fluorinated wz-ZnO(10-10), 11.9 F nm⁻², ligand transfer F* + AlH(CH3)2 → H* + AlF(CH3)2, which hands H to a top Zn atom (originally bonded to 4 F and 1 O), 1.34 nm^2 surface supercell by r2SCAN+rVV10 (remark: not checked against measurements; the surface is metastable, as it has a lower form) → E_ads of the reactant prior to reaction (more negative = stronger binding) -2.11 eV, net reaction energy including product desorption, relative to the separated reactants -0.71 eV, energy change from the separated reactants to the products as adsorbed, desorption not included -2.73 eV, product desorption energy 2.02 eV, reaction energy ΔE = E(separated products) − E(separated reactants), lowest-energy surface structure found -0.85 eV
bare (0001) surface of α-Al2O3, etch step Cl2(g) → Cl (on 1 Al) + Cl (on 1 O) (Cl2 breaking its Cl-Cl bond), 1.37 nm^2 surface supercell by RPBE//r2SCAN+rVV10 (remark: not checked against measurements) → E_ads of the reactant prior to reaction (more negative = stronger binding) -0.23 eV, reaction energy ΔEr from the isolated reactants to the product -0.19 eV
2×1-reconstructed Si0.5Ge0.5(100) surface, one H per dimer atom, etch step (*Ge)2(*SiH)Ge(OH) + H2O(g) → (*Ge)2Ge(OH)2 + *SiH2 (H2O breaking the Ge-Si dimer bond), 1.22 nm^2 surface supercell by rev-vdW-DF2//r2SCAN+rVV10 (remark: not checked against measurements; one random arrangement of the alloy) → E_ads of the reactant prior to reaction (more negative = stronger binding) -0.45 eV, reaction energy ΔEr from the isolated reactants to the product -0.30 eV
clean Si(001) 2×1 surface, four-dimer cell, reaction AsH3(g) → AsH2* + H* (dissociative adsorption) at the two atoms of one dimer (bare Si and bare Si), periodic surface cell, 1.18 nm² by r2SCAN+rVV10 (remark: not checked against measurements) → adsorption energy before reaction, E(adsorbed) − E(separated) -1.00 eV, overall reaction energy, from the separated reactants to the product -2.54 eV
amorphous Si3N4 slab bearing 4.3 NH2 and 4.3 NH per square nanometer of surface, etch step (*N)2(*NH)Si(NH2) + HF(g) → (*N)2(*NH)SiF + NH3(g) (HF replacing NH2, with a neighbouring group of the surface as the proton's relay), initial d(Si-N) = 1.71, 1.71, 1.81, 1.85 Å at the reacting Si, 1.71 Å bond broken, cell area 1.16 nm² by RPBE//r2SCAN+rVV10 (remark: not checked against measurements; one patch of a glass that a learned potential made; one site of one small amorphous model; the surface is metastable, as it has a lower form) → E_ads = E(surface + reactant) − E(surface) − E(reactant) -0.26 eV
bare (101) surface of anatase TiO2, etch step CH2F2(g) → CH2F (on 1 O and 1 Ti) + F (on 1 Ti) (CH2F2 breaking its C-F bond), supercell cross-section 1.16 nm² by r2SCAN+rVV10 (remark: not checked against measurements) → E_ads = E(surface + reactant) − E(surface) − E(reactant) -0.59 eV, energy of the product state with respect to the non-interacting reactants -1.39 eV
amorphous SiO2 surface with a coverage of 4.1 OH/nm², etch step (*O)SiF3 + CH2F2(g) → *OCH2F + SiF4(g) (CH2F2 breaking the last Si-O back bond; once the site has reacted with 2 HF), initial d(Si-F) = 1.56, 1.57, 1.57 Å and d(Si-O) = 1.60 Å at the reacting Si, 1.60 Å bond broken, cell area 1.45 nm² by r2SCAN+rVV10 (remark: not checked against measurements; one patch of a glass that a learned potential made; one site of one small amorphous model; the surface is metastable, as it has a lower form) → E_ads = E(surface + reactant) − E(surface) − E(reactant) -0.38 eV, energy of the separated products relative to the separated reactants 0.14 eV, E(separated products) − E(separated reactants) at the best site found -0.10 eV, energy of reaction from infinitely separated reactants to surface-bound products prior to desorption -0.28 eV
bare (010) surface of α-MoO3, ligand transfer O* + PCl3 → O-PCl2* + Cl*, which hands Cl to a top Mo atom (originally bonded to 6 O), 1.29 nm^2 surface supercell by rev-vdW-DF2//r2SCAN+rVV10 (remark: not checked against measurements; an electron probably moves on adsorption; its electronic state is in doubt; the adsorbed molecule has all but reacted; the slab may be too thin; the surface has already gained unpaired spins) → E_ads of the reactant prior to reaction (more negative = stronger binding) -1.03 eV
chlorine-terminated Ge(110) surface, reaction H2(g) + Cl* → H* + HCl(g) (exchange with a surface group; the two bonds swap partners) at a surface Ge atom, periodic surface cell, 1.36 nm² by RPBE//r2SCAN+rVV10 (remark: not checked against measurements; includes the strain of a crowded layer) → adsorption energy before reaction, E(adsorbed) − E(separated) -0.03 eV, overall reaction energy, from separated reactants to separated products -0.25 eV, E_rxn with the gaseous product still adsorbed, relative to the separated reactants -0.18 eV, desorption energy of the gaseous product -0.07 eV
clean Si(001)-(2×1) with a subsurface C atom under the reaction site, reaction AsH3(g) → AsH2* + H* (dissociative adsorption) at the two atoms of one dimer (bare Si and bare Si), periodic surface cell, 2.36 nm² by r2SCAN+rVV10 (remark: not checked against measurements) → adsorption energy before reaction, E(adsorbed) − E(separated) -0.83 eV, overall reaction energy, from the separated reactants to the product -2.67 eV
Ir(111), with a quarter layer of O in fcc hollows (2×2), etch step HF(g) → F (on 1 Ir) + H (on 1 O) (HF splitting its H-F bond, starting over Ir and O), 1.02 nm² cell by RPBE//r2SCAN+rVV10 (remark: not checked against measurements) → E_ads of the reactant prior to reaction (more negative = stronger binding) 0.06 eV, reaction energy ΔEr from the isolated reactants to the product -0.02 eV
bare GaN(10-10), reaction Hf(NMe2)4 → Hf(NMe2)3* + NMe2* (dissociative adsorption), 0.99 nm² cell by HSE06-D3(BJ)//r2SCAN+rVV10 (remark: not checked against measurements) → adsorption energy before reaction, E(adsorbed) − E(separated) -4.99 eV, energy change from the separated reactants to the product, at the best site located -5.07 eV
unpassivated W(110) surface, reaction N2H4 → NHNH2* + H* (dissociative adsorption), periodic surface cell, 1.13 nm² by r2SCAN+rVV10 (remark: not checked against measurements) → adsorption energy before reaction, E(adsorbed) − E(separated) -2.04 eV, overall reaction energy, from the separated reactants to the product -3.48 eV
hydroxylated monoclinic HfO2(-111) with 2.3 terminal and 2.3 bridging OH/nm², reaction O-H* + Hf(OMe)4 → O-Hf(OMe)3* + MeOH (first ligand exchange), periodic surface cell, 1.31 nm² by rev-vdW-DF2//r2SCAN+rVV10 (remark: not checked against measurements) → adsorption energy before reaction, E(adsorbed) − E(separated) -3.52 eV, overall reaction energy, from separated reactants to separated products -2.10 eV, E(separated products, best site found) − E(separated reactants) -2.55 eV, E_rxn with the gaseous product still adsorbed, relative to the separated reactants -2.97 eV, desorption energy of the gaseous product 0.87 eV
Si(001)-(2×1):H with one As atom immediately below the reaction site, which is itself not part of the H coverage, reaction Si2H6(g) → SiH3* + SiH3* (dissociative adsorption) at the two atoms of one dimer (bare Si and bare Si), periodic surface cell, 2.36 nm² by rev-vdW-DF2//r2SCAN+rVV10 (remark: not checked against measurements) → adsorption energy before reaction, E(adsorbed) − E(separated) -0.44 eV, overall reaction energy, from the separated reactants to the product -1.69 eV
In0.25Ga0.75N(0001):H, reaction Mg(C5H5)2(g) + H* → MgC5H5* + C5H6(g) (exchange with a surface group; the molecule's C atom bonds to the surface group's H atom, and the rest of the molecule stays on the surface) at a surface Ga atom, H-covered to 0.75 monolayer, 1.11 nm² periodic surface cell by HSE06-D3(BJ)//r2SCAN+rVV10 (remark: not checked against measurements; one random arrangement of the alloy) → adsorption energy before reaction, E(adsorbed) − E(separated) -1.16 eV, overall reaction energy, from separated reactants to separated products 0.37 eV, E_rxn with the gaseous product still adsorbed, relative to the separated reactants -0.60 eV, desorption energy of the gaseous product 0.96 eV